Relaxed structures from a DFT study of these cases:
- Mo(CO)6 adsorbed on Si(110), with one H on each top Si atom
- the reaction Mo(CO)6 → Mo(CO)5* + CO on Si(110), with one H on each top Si atom

They can include metastable forms and reference structures, such as a clean host or a free molecule. Learned potentials proposed many of the starting structures, and made any amorphous part.

A slab (C6H24MoO6Si60), relaxed in r2SCAN+rVV10 with the first 24 atoms held:
97
Lattice="11.531 0 0 0 10.8715 0 0 0 30" pbc="T T F"
H 0 0.874 6
H 3.844 0.874 6
H 7.687 0.874 6
H 1.922 3.203 6
H 5.766 3.203 6
H 9.609 3.203 6
H 0 6.31 6
H 3.844 6.31 6
H 7.687 6.31 6
H 1.922 8.639 6
H 5.766 8.639 6
H 9.609 8.639 6
Si 0 0 7.214
Si 3.844 0 7.214
Si 7.687 0 7.214
Si 1.922 4.077 7.214
Si 5.766 4.077 7.214
Si 9.609 4.077 7.214
Si 0 5.436 7.214
Si 3.844 5.436 7.214
Si 7.687 5.436 7.214
Si 1.922 9.513 7.214
Si 5.766 9.513 7.214
Si 9.609 9.513 7.214
Si 0 1.359 9.129
Si 3.844 1.359 9.129
Si 7.687 1.359 9.129
Si 1.922 2.717 9.128
Si 5.766 2.718 9.129
Si 9.609 2.718 9.129
Si 0 6.795 9.128
Si 3.844 6.795 9.127
Si 7.687 6.795 9.129
Si 1.922 8.155 9.129
Si 5.766 8.154 9.128
Si 9.609 8.154 9.128
Si -0.001 0.002 11.049
Si 3.845 0.002 11.049
Si 7.687 0.003 11.05
Si 1.922 4.076 11.047
Si 5.766 4.075 11.049
Si 9.608 4.075 11.049
Si -0.001 5.434 11.044
Si 3.844 5.434 11.044
Si 7.687 5.435 11.048
Si 1.922 9.515 11.048
Si 5.766 9.514 11.046
Si 9.608 9.514 11.047
Si 3.845 1.361 12.97
Si 7.687 1.355 12.976
Si 11.529 1.361 12.97
Si 1.922 2.718 12.969
Si 5.767 2.721 12.974
Si 9.607 2.721 12.973
Si 0 6.793 12.961
Si 3.843 6.793 12.96
Si 7.687 6.795 12.967
Si 1.922 8.153 12.965
Si 5.764 8.153 12.964
Si 9.61 8.153 12.964
Si 1.922 4.088 14.877
Si 5.762 4.091 14.887
Si 9.612 4.09 14.886
Si 0.003 5.434 14.875
Si 3.839 5.434 14.875
Si 7.687 5.43 14.881
Si 1.922 9.519 14.877
Si 5.762 9.515 14.878
Si 9.612 9.515 14.878
Si 0 10.862 14.879
Si 3.843 10.862 14.879
Si 7.687 10.856 14.889
H 0 0.861 16.094
H 3.844 0.861 16.094
H 7.687 0.867 16.093
H 1.922 3.217 16.093
H 5.763 3.209 16.093
H 9.61 3.207 16.092
H 0.019 6.327 16.072
H 3.822 6.328 16.071
H 7.688 6.317 16.09
H 1.922 8.647 16.092
H 5.745 8.625 16.08
H 9.629 8.626 16.081
O 7.68 9.429 18.13
O 5.426 5.393 18.201
O 9.936 5.381 18.206
C 6.236 5.913 18.815
C 9.133 5.909 18.822
C 7.682 8.477 18.761
Mo 7.682 6.811 19.963
C 6.212 7.677 21.107
C 9.132 7.691 21.124
C 7.678 5.177 21.209
O 5.388 8.154 21.737
O 9.936 8.184 21.766
O 7.675 4.271 21.901

A slab (C6H24MoO6Si60), relaxed in r2SCAN+rVV10 with the first 24 atoms held:
97
Lattice="11.531 0 0 0 10.8715 0 0 0 30" pbc="T T F"
H 0 0.874 6
H 3.844 0.874 6
H 7.687 0.874 6
H 1.922 3.203 6
H 5.766 3.203 6
H 9.609 3.203 6
H 0 6.31 6
H 3.844 6.31 6
H 7.687 6.31 6
H 1.922 8.639 6
H 5.766 8.639 6
H 9.609 8.639 6
Si 0 0 7.214
Si 3.844 0 7.214
Si 7.687 0 7.214
Si 1.922 4.077 7.214
Si 5.766 4.077 7.214
Si 9.609 4.077 7.214
Si 0 5.436 7.214
Si 3.844 5.436 7.214
Si 7.687 5.436 7.214
Si 1.922 9.513 7.214
Si 5.766 9.513 7.214
Si 9.609 9.513 7.214
Si -0.001 1.359 9.129
Si 3.845 1.359 9.129
Si 7.687 1.359 9.128
Si 1.922 2.717 9.128
Si 5.766 2.718 9.129
Si 9.609 2.718 9.129
Si 0 6.796 9.127
Si 3.844 6.796 9.127
Si 7.687 6.794 9.13
Si 1.922 8.155 9.129
Si 5.766 8.154 9.129
Si 9.608 8.154 9.129
Si 3.846 0 11.048
Si 7.687 0.003 11.049
Si 11.529 0 11.048
Si 1.922 4.076 11.046
Si 5.765 4.077 11.049
Si 9.61 4.077 11.049
Si 0.001 5.435 11.044
Si 3.843 5.435 11.044
Si 7.687 5.435 11.05
Si 1.922 9.516 11.047
Si 5.767 9.513 11.048
Si 9.607 9.513 11.048
Si 3.845 1.357 12.969
Si 7.687 1.362 12.97
Si 11.529 1.357 12.969
Si 1.922 2.713 12.964
Si 5.765 2.721 12.972
Si 9.61 2.721 12.972
Si 0.002 6.796 12.96
Si 3.842 6.796 12.96
Si 7.687 6.793 12.971
Si 1.922 8.157 12.965
Si 5.765 8.153 12.968
Si 9.609 8.153 12.968
Si 1.922 4.082 14.87
Si 5.758 4.092 14.884
Si 9.616 4.092 14.884
Si 0.008 5.433 14.87
Si 3.836 5.433 14.87
Si 7.687 5.426 14.886
Si 1.922 9.519 14.88
Si 5.766 9.519 14.878
Si 9.608 9.519 14.878
Si -0.001 10.861 14.88
Si 3.844 10.861 14.88
Si 7.687 10.862 14.877
H 3.845 0.864 16.093
H 7.687 0.864 16.089
H 11.529 0.864 16.093
H 1.922 3.214 16.087
H 5.745 3.216 16.096
H 9.629 3.217 16.096
H 0.028 6.314 16.075
H 3.816 6.314 16.075
H 7.687 6.308 16.095
H 1.922 8.644 16.092
H 5.769 8.643 16.09
H 9.606 8.643 16.09
O 7.681 2.715 18.204
O 5.414 6.734 18.266
O 9.963 6.724 18.261
C 7.684 3.667 18.834
C 6.231 6.227 18.881
C 9.145 6.218 18.875
Mo 7.688 5.34 20.026
C 6.231 4.481 21.193
C 9.141 4.478 21.194
C 7.694 6.985 21.256
O 5.421 4.008 21.843
O 9.95 3.998 21.84
O 7.697 7.898 21.941

A slab (C6H24MoO6Si60), relaxed in r2SCAN+rVV10 with the first 24 atoms held:
97
Lattice="11.531 0 0 0 10.8715 0 0 0 30" pbc="T T F"
H 0 0.874 6
H 3.844 0.874 6
H 7.687 0.874 6
H 1.922 3.203 6
H 5.766 3.203 6
H 9.609 3.203 6
H 0 6.31 6
H 3.844 6.31 6
H 7.687 6.31 6
H 1.922 8.639 6
H 5.766 8.639 6
H 9.609 8.639 6
Si 0 0 7.214
Si 3.844 0 7.214
Si 7.687 0 7.214
Si 1.922 4.077 7.214
Si 5.766 4.077 7.214
Si 9.609 4.077 7.214
Si 0 5.436 7.214
Si 3.844 5.436 7.214
Si 7.687 5.436 7.214
Si 1.922 9.513 7.214
Si 5.766 9.513 7.214
Si 9.609 9.513 7.214
Si 0 1.359 9.129
Si 3.844 1.359 9.128
Si 7.687 1.359 9.128
Si 1.922 2.718 9.128
Si 5.766 2.718 9.129
Si 9.609 2.718 9.128
Si 0 6.796 9.128
Si 3.844 6.795 9.129
Si 7.687 6.795 9.129
Si 1.922 8.154 9.129
Si 5.766 8.154 9.129
Si 9.609 8.154 9.129
Si 1.922 4.079 11.044
Si 5.766 4.078 11.048
Si 9.609 4.079 11.044
Si 0 5.437 11.047
Si 3.845 5.438 11.049
Si 7.687 5.438 11.049
Si 1.923 9.511 11.049
Si 5.766 9.51 11.05
Si 9.608 9.511 11.049
Si 0 10.87 11.048
Si 3.845 10.87 11.046
Si 7.687 10.87 11.046
Si 0 1.36 12.965
Si 3.843 1.359 12.964
Si 7.688 1.359 12.964
Si 1.922 2.72 12.961
Si 5.766 2.718 12.967
Si 9.61 2.72 12.961
Si 0 6.795 12.969
Si 3.846 6.792 12.973
Si 7.685 6.792 12.974
Si 1.924 8.152 12.97
Si 5.766 8.158 12.975
Si 9.608 8.152 12.97
Si 1.919 4.079 14.876
Si 5.766 4.083 14.881
Si 9.613 4.079 14.875
Si 0 5.425 14.878
Si 3.841 5.423 14.886
Si 7.691 5.422 14.887
Si 1.922 9.523 14.878
Si 5.766 9.529 14.888
Si 9.61 9.523 14.879
Si 0 10.866 14.877
Si 3.84 10.869 14.878
Si 7.691 10.869 14.878
H 0 0.866 16.092
H 3.823 0.888 16.079
H 7.707 0.887 16.08
H 1.904 3.187 16.073
H 5.766 3.197 16.09
H 9.629 3.186 16.072
H 0 6.296 16.093
H 3.843 6.307 16.09
H 7.689 6.303 16.094
H 5.766 8.645 16.093
H 1.922 8.652 16.094
H 9.609 8.652 16.095
O 5.758 0.069 18.122
O 3.526 4.149 18.199
O 8.042 4.106 18.229
C 5.755 1.022 18.75
C 4.326 3.61 18.809
C 7.226 3.581 18.832
Mo 5.758 2.686 19.956
C 4.276 1.825 21.09
C 7.191 1.791 21.125
C 5.766 4.305 21.219
O 3.449 1.353 21.718
O 7.986 1.296 21.777
O 5.774 5.199 21.928

A slab (C6H24MoO6Si60), relaxed in r2SCAN+rVV10 with the first 24 atoms held:
97
Lattice="11.531 0 0 0 10.8715 0 0 0 30" pbc="T T F"
H 0 0.874 6
H 3.844 0.874 6
H 7.687 0.874 6
H 1.922 3.203 6
H 5.766 3.203 6
H 9.609 3.203 6
H 0 6.31 6
H 3.844 6.31 6
H 7.687 6.31 6
H 1.922 8.639 6
H 5.766 8.639 6
H 9.609 8.639 6
Si 0 0 7.214
Si 3.844 0 7.214
Si 7.687 0 7.214
Si 1.922 4.077 7.214
Si 5.766 4.077 7.214
Si 9.609 4.077 7.214
Si 0 5.436 7.214
Si 3.844 5.436 7.214
Si 7.687 5.436 7.214
Si 1.922 9.513 7.214
Si 5.766 9.513 7.214
Si 9.609 9.513 7.214
Si -0.001 1.359 9.13
Si 3.843 1.359 9.129
Si 7.687 1.36 9.128
Si 1.921 2.718 9.128
Si 5.764 2.718 9.129
Si 9.609 2.718 9.129
Si 0 6.795 9.129
Si 3.842 6.795 9.129
Si 7.687 6.794 9.129
Si 1.921 8.154 9.129
Si 5.765 8.153 9.127
Si 9.608 8.153 9.127
Si 3.842 0 11.048
Si 7.686 0.002 11.047
Si 1.92 4.075 11.049
Si 5.762 4.077 11.048
Si 9.609 4.077 11.049
Si 0 5.436 11.049
Si 3.841 5.436 11.049
Si 7.685 5.434 11.048
Si 1.92 9.514 11.049
Si 5.765 9.514 11.043
Si 9.608 9.513 11.044
Si 11.529 0.001 11.05
Si 3.842 1.355 12.971
Si 7.685 1.363 12.966
Si 11.529 1.355 12.974
Si 1.92 2.716 12.97
Si 5.762 2.719 12.969
Si 9.609 2.719 12.971
Si 3.843 6.797 12.967
Si 7.684 6.794 12.966
Si 11.529 6.794 12.969
Si 1.92 8.154 12.969
Si 5.764 8.157 12.962
Si 9.606 8.152 12.96
Si 1.922 4.087 14.878
Si 5.763 4.087 14.879
Si 9.609 4.087 14.882
Si 0 5.43 14.883
Si 3.842 5.431 14.878
Si 7.686 5.429 14.88
Si 1.92 9.519 14.883
Si 5.767 9.518 14.876
Si 9.597 9.514 14.87
Si 3.843 10.861 14.884
Si 7.683 10.865 14.873
Si 11.522 10.852 14.884
H 3.837 0.875 16.09
H 7.688 0.864 16.089
H 11.514 0.854 16.098
H 1.928 3.21 16.087
H 5.761 3.213 16.093
H 9.608 3.213 16.094
H 0.001 6.307 16.094
H 3.841 6.306 16.092
H 7.684 6.303 16.093
H 1.925 8.637 16.091
H 5.787 8.625 16.072
H 9.575 8.628 16.071
O 11.251 8.516 18.223
O 4.172 9.6 18.188
O 1.019 2.077 18.499
C 3.266 9.835 18.843
C 0.42 9.149 18.865
C 1.256 1.1 19.039
Mo 1.674 10.242 20.071
C 2.09 8.534 21.134
C 2.923 0.433 21.308
C 0.097 10.633 21.33
O 2.32 7.585 21.723
O 3.623 1.017 21.994
O 10.756 10.849 22.034

A slab (C6H24MoO6Si60), relaxed in r2SCAN+rVV10 with the first 24 atoms held:
97
Lattice="11.531 0 0 0 10.8715 0 0 0 30" pbc="T T F"
H 0 0.874 6
H 3.844 0.874 6
H 7.687 0.874 6
H 1.922 3.203 6
H 5.766 3.203 6
H 9.609 3.203 6
H 0 6.31 6
H 3.844 6.31 6
H 7.687 6.31 6
H 1.922 8.639 6
H 5.766 8.639 6
H 9.609 8.639 6
Si 0 0 7.214
Si 3.844 0 7.214
Si 7.687 0 7.214
Si 1.922 4.077 7.214
Si 5.766 4.077 7.214
Si 9.609 4.077 7.214
Si 0 5.436 7.214
Si 3.844 5.436 7.214
Si 7.687 5.436 7.214
Si 1.922 9.513 7.214
Si 5.766 9.513 7.214
Si 9.609 9.513 7.214
Si -0.001 1.359 9.129
Si 3.844 1.359 9.128
Si 7.688 1.359 9.128
Si 1.922 2.717 9.128
Si 5.766 2.718 9.128
Si 9.609 2.718 9.13
Si 0 6.796 9.127
Si 3.844 6.796 9.127
Si 7.688 6.795 9.129
Si 1.922 8.155 9.129
Si 5.766 8.154 9.129
Si 9.609 8.154 9.129
Si 3.845 0 11.047
Si 7.688 0.002 11.048
Si 1.921 4.076 11.047
Si 5.765 4.077 11.046
Si 0 5.436 11.044
Si 3.843 5.435 11.044
Si 7.687 5.436 11.049
Si 1.922 9.515 11.048
Si 5.767 9.513 11.048
Si 9.608 9.513 11.049
Si 11.53 0.001 11.05
Si 9.609 4.077 11.05
Si 3.845 1.358 12.968
Si 7.688 1.361 12.968
Si 11.529 1.36 12.972
Si 1.923 2.715 12.966
Si 5.765 2.72 12.966
Si 9.609 2.723 12.975
Si 0.001 6.797 12.96
Si 3.843 6.791 12.963
Si 7.687 6.795 12.969
Si 1.923 8.154 12.967
Si 5.764 8.152 12.967
Si 9.609 8.154 12.97
Si 1.924 4.083 14.874
Si 5.764 4.084 14.88
Si 9.615 4.099 14.885
Si 0.011 5.436 14.872
Si 3.842 5.429 14.877
Si 7.683 5.429 14.882
Si 1.92 9.52 14.88
Si 5.764 9.518 14.877
Si 9.607 9.52 14.882
Si 3.843 10.862 14.878
Si 7.684 10.863 14.875
Si 11.529 10.863 14.882
H 3.845 0.864 16.092
H 7.676 0.868 16.084
H 11.529 0.865 16.096
H 1.919 3.213 16.09
H 5.77 3.195 16.083
H 9.622 3.225 16.099
H 0.035 6.321 16.073
H 3.829 6.319 16.076
H 7.669 6.311 16.091
H 1.922 8.647 16.093
H 5.766 8.645 16.092
H 9.604 8.644 16.094
O 5.396 5.225 18.244
O 9.825 6.392 18.179
O 8.627 1.924 18.455
C 9.152 5.741 18.832
C 6.322 4.998 18.873
C 8.382 2.895 19.002
Mo 7.953 4.608 20.057
C 7.527 6.288 21.157
C 6.757 3.5 21.307
C 9.572 4.231 21.265
O 7.289 7.221 21.771
O 10.471 4.022 21.936
O 6.091 2.886 21.999

A slab (C6H24MoO6Si60), relaxed in r2SCAN+rVV10 with the first 24 atoms held:
97
Lattice="11.531 0 0 0 10.8715 0 0 0 30" pbc="T T F"
H 0 0.874 6
H 3.844 0.874 6
H 7.687 0.874 6
H 1.922 3.203 6
H 5.766 3.203 6
H 9.609 3.203 6
H 0 6.31 6
H 3.844 6.31 6
H 7.687 6.31 6
H 1.922 8.639 6
H 5.766 8.639 6
H 9.609 8.639 6
Si 0 0 7.214
Si 3.844 0 7.214
Si 7.687 0 7.214
Si 1.922 4.077 7.214
Si 5.766 4.077 7.214
Si 9.609 4.077 7.214
Si 0 5.436 7.214
Si 3.844 5.436 7.214
Si 7.687 5.436 7.214
Si 1.922 9.513 7.214
Si 5.766 9.513 7.214
Si 9.609 9.513 7.214
Si -0.001 1.358 9.13
Si 3.843 1.36 9.127
Si 7.687 1.359 9.129
Si 1.921 2.718 9.127
Si 5.765 2.718 9.128
Si 9.609 2.718 9.129
Si -0.001 6.795 9.128
Si 3.843 6.795 9.129
Si 7.687 6.795 9.129
Si 1.921 8.153 9.129
Si 5.765 8.153 9.128
Si 9.609 8.154 9.129
Si 1.921 4.078 11.044
Si 5.765 4.079 11.046
Si 9.609 4.078 11.048
Si 0 5.438 11.048
Si 3.843 5.437 11.049
Si 7.687 5.438 11.05
Si 5.764 9.51 11.048
Si 9.608 9.512 11.049
Si 0 10.869 11.049
Si 3.843 10.87 11.042
Si 7.686 10.87 11.047
Si 1.922 9.51 11.05
Si -0.001 1.359 12.967
Si 3.842 1.359 12.957
Si 7.686 1.359 12.965
Si 1.92 2.719 12.961
Si 5.764 2.718 12.963
Si 9.608 2.718 12.966
Si 0 6.797 12.97
Si 3.843 6.787 12.976
Si 7.685 6.795 12.972
Si 1.924 8.154 12.974
Si 5.761 8.154 12.97
Si 9.608 8.154 12.97
Si 3.843 0.001 14.872
Si 1.916 4.078 14.876
Si 5.767 4.078 14.878
Si 9.609 4.082 14.879
Si 3.841 5.417 14.891
Si 7.687 5.423 14.881
Si 11.53 5.426 14.877
Si 1.923 9.527 14.884
Si 5.761 9.523 14.88
Si 9.608 9.523 14.88
Si 7.685 10.863 14.875
Si 11.529 10.866 14.88
H 3.84 0.908 16.062
H 7.683 0.869 16.086
H 11.527 0.869 16.093
H 1.894 3.186 16.074
H 5.785 3.188 16.081
H 9.612 3.205 16.09
H 0.001 6.297 16.092
H 3.842 6.299 16.096
H 7.683 6.293 16.098
H 5.764 8.644 16.087
H 1.928 8.657 16.101
H 9.606 8.65 16.094
O 3.74 3.913 18.116
O 4.533 10.174 18.34
O 7.996 2.352 18.46
C 4.289 3.17 18.788
C 4.798 0.245 18.927
C 7.017 2.177 19.021
Mo 5.269 1.892 20.063
C 3.519 1.632 21.105
C 5.739 3.501 21.252
C 6.243 0.643 21.371
O 2.541 1.491 21.677
O 6 4.394 21.912
O 6.778 10.815 22.097

A slab (C5H24MoO5Si60), relaxed in r2SCAN+rVV10 with the first 24 atoms held:
95
Lattice="11.531 0 0 0 10.8715 0 0 0 30" pbc="T T F"
H 0 0.874 6
H 3.844 0.874 6
H 7.687 0.874 6
H 1.922 3.203 6
H 5.766 3.203 6
H 9.609 3.203 6
H 0 6.31 6
H 3.844 6.31 6
H 7.687 6.31 6
H 1.922 8.639 6
H 5.766 8.639 6
H 9.609 8.639 6
Si 0 0 7.214
Si 3.844 0 7.214
Si 7.687 0 7.214
Si 1.922 4.077 7.214
Si 5.766 4.077 7.214
Si 9.609 4.077 7.214
Si 0 5.436 7.214
Si 3.844 5.436 7.214
Si 7.687 5.436 7.214
Si 1.922 9.513 7.214
Si 5.766 9.513 7.214
Si 9.609 9.513 7.214
Si 0.003 1.359 9.128
Si 3.841 1.359 9.129
Si 7.688 1.364 9.127
Si 1.922 2.719 9.13
Si 5.762 2.719 9.129
Si 9.613 2.719 9.129
Si 0.003 6.794 9.13
Si 3.841 6.794 9.129
Si 7.688 6.793 9.128
Si 1.922 8.157 9.14
Si 5.764 8.151 9.122
Si 9.611 8.151 9.122
Si 0.002 0.002 11.049
Si 3.843 0.002 11.05
Si 7.688 0.001 11.041
Si 5.76 4.078 11.049
Si 9.616 4.077 11.05
Si 7.688 5.427 11.043
Si 5.765 9.516 11.031
Si 9.61 9.516 11.031
Si 1.922 4.069 11.055
Si 0.008 5.438 11.051
Si 3.836 5.438 11.051
Si 1.922 9.515 11.072
Si 5.769 8.148 12.935
Si 9.607 8.148 12.934
Si 0 1.354 12.974
Si 3.845 1.354 12.974
Si 7.688 1.36 12.96
Si 1.922 2.72 12.988
Si 5.766 2.717 12.968
Si 9.61 2.717 12.969
Si 0.003 6.799 12.972
Si 3.842 6.799 12.972
Si 7.688 6.787 12.956
Si 1.922 8.17 13.017
Si 5.786 9.495 14.846
Si 9.589 9.494 14.845
Si 1.923 4.098 14.901
Si 5.772 4.082 14.879
Si 9.604 4.082 14.879
Si 3.856 5.43 14.879
Si 7.688 5.432 14.876
Si 11.52 5.429 14.88
Si 3.88 10.859 14.895
Si 7.688 10.859 14.864
Si 11.495 10.858 14.894
Si 1.923 9.568 14.951
H 1.925 8.427 16.031
H 5.825 8.578 16.017
H 9.55 8.577 16.017
H 7.688 0.844 16.088
H 3.936 0.885 16.086
H 11.437 0.884 16.085
H 1.923 3.22 16.108
H 5.772 3.211 16.093
H 9.603 3.211 16.093
H 3.891 6.324 16.075
H 7.687 6.306 16.088
H 11.487 6.323 16.078
Mo 1.926 8.938 17.923
C 1.914 0.112 17.986
C 1.932 6.889 18.048
O 1.907 1.248 18.119
C 3.961 8.987 18.136
C 11.423 8.963 18.136
O 1.934 5.755 18.195
O 5.062 9.041 18.444
O 10.321 9.004 18.443
C 1.928 8.969 19.896
O 1.93 8.969 21.044
